Computed values

## hexagonal Si [#194], hexagonal-diamond structure, in shear on (10-10) along [-12-10], other stresses relaxed
r2SCAN results
remark: on a coarse k-mesh that may miss the band edges
energy gap Eg at the strain of maximum r2SCAN stress: 0.00 eV

## cubic CdTe [#216], in uniaxial strain normal to (100), lateral lattice held
HSE06 on r2SCAN geometries results
remark: past the first instability in r2SCAN; on a coarse k-mesh that may miss the band edges
energy gap Eg at the strain of maximum r2SCAN stress: 0.00 eV

## SnO2 [P42/mnm], cleavage on the (110) plane, rutile-type structure, cut between atomic planes 0.75 Å apart, with O outermost on both sides
r2SCAN results
remark: on a k-mesh that may miss the band edges
calculated band gap at large rigid separation: 0.64 eV

## cubic InSb [#216], in shear on (111) along [-1-12], other stresses relaxed
r2SCAN results
remark: on a k-mesh that may miss the band edges
calculated band gap at 17.5% shear strain: 0.00 eV
calculated band gap at 21% shear strain: 0.00 eV
calculated band gap at 24.5% shear strain: 0.00 eV
calculated band gap at 28% shear strain: 0.00 eV
calculated band gap at 31.5% shear strain: 0.00 eV
calculated band gap at 35% shear strain: 0.00 eV

## trigonal ZrS2 [#164], cleavage along the (0001) plane, 1T polytype, cut between atomic planes 2.97 Å apart, with S outermost on both sides
r2SCAN+rVV10 results
remark: on a k-mesh that may miss the band edges
calculated band gap at a rigid opening of 1.05 Å: 1.34 eV
calculated band gap at a rigid opening of 1.4 Å: 1.37 eV
calculated band gap at a rigid opening of 1.9 Å: 1.40 eV
calculated band gap at a rigid opening of 2.6 Å: 1.42 eV
calculated band gap at a rigid opening of 3.6 Å: 1.42 eV

## hexagonal SiC [#186], cleavage along the (10-10) plane, 6H polytype, a cut that shares one atomic plane's atoms between the two sides, with Si and C outermost on both sides
r2SCAN results
remark: this cut was chosen for its relaxed work, and a flat one may break fewer bonds; on a k-mesh that may miss the band edges
calculated band gap at a rigid opening of 0.15 Å: 2.36 eV
calculated band gap at a rigid opening of 0.3 Å: 2.26 eV
calculated band gap at a rigid opening of 0.45 Å: 2.07 eV
calculated band gap at a rigid opening of 0.54 Å: 1.90 eV
calculated band gap at a rigid opening of 0.6 Å: 1.77 eV
calculated band gap at a rigid opening of 0.8 Å: 1.34 eV

## ZnO [P63mc], wurtzite structure, in uniaxial strain normal to (11-20), lateral lattice held
HSE06 on r2SCAN geometries results
remark: past the first instability in r2SCAN; on a coarse k-mesh that may miss the band edges
energy gap Eg at the strain of maximum r2SCAN stress: 1.86 eV